First-principles data

Task: estimate the HSE06@PBE result for a neutral vacancy on the Te sublattice (site 4 of 6) in Be₂ZnCd₃Te₆ (P1) (calculated in a cell of 36 atoms).
Answer: calculated largest energy gap near the Fermi level 2.396 eV and calculated energy gap between occupied and unoccupied states 2.396 eV

Q: What does hybrid DFT (HSE06) give for the (010) surface of In3PAsSb (Cm) (8.9 Å film)?
A: The calculated energy band gap is 1.63 eV.

Task: estimate the PBE+D3(BJ) result for O replacing Cl (site 2 of 4) in SbI₃Cl₈ (P1̄) (1-in-24 replacement).
Answer: total spin magnetic moment of the cell 1 Bohr magnetons and largest local magnetic moment (spin contribution) 0.332 Bohr magnetons

Task: estimate the rSCAN result for hexagonal rhenium diboride.
Answer: average DOS within approximately ±0.4 eV of the Fermi level 0.209 states/eV per atom

Q: What does MACE-MPA-0 (machine-learned potential) give for the CoPdSi₂ (100) surface (P2₁) (4.6-Å-thick slab)?
A: The γ_surf is 1.04 J m⁻².

Task: estimate the MACE-MPA-0 (machine-learned potential) result for Al replacing Pb (site 1 of 3) in ordered PbS₀.₂Se₀.₈ (C2/m) (1-in-15 replacement).
Answer: energy of substitution 0.20 eV

Q: What does DFT (PBEsol) give for a neutral vacancy on the Ag sublattice in NaAg₂ (Fd3̄m) (calculated in a cell of 24 atoms)?
A: The average DOS within approximately ±0.4 eV of the Fermi level is 0.273 states/eV per atom.

Q: What does PBEsol+D3 give for Sn₅PbC₂Ge₄ (C2) (remark: doubtful: it includes the strain energy of another functional's geometry)?
A: The energy relative to the composition-weighted average of Sn₃CGe₂ and Pb₃CGe₂ in their I4̄m2 forms is 3.152 meV per atom.

Q: What does DFT-LDA give for a two-dimensional structure of cadmium chloride (R3̄m) (3-layer slab)?
A: The electron affinity is 4.80 eV.

Task: estimate the DFT (PBE) result for the TaWN₂ (112̄0) surface (P3m1) (6.1-Å-thick slab).
Answer: average nearest-neighbor distance 1.978 Å, distance between the top and bottom atomic planes of the slab 5.007 Å and shortest interatomic distance d_min 1.941 Å

Task: estimate the rVV10 result for a sheet of Mo2S3Se (Cm) (2 layers) (remark: doubtful).
Answer: electron affinity 4.76 eV

Q: What does RPBE+D3 give for a two-dimensional structure of InGaSSe (P6₃mc) (2-layer slab) (remark: doubtful)?
A: The ionization potential is 5.69 eV.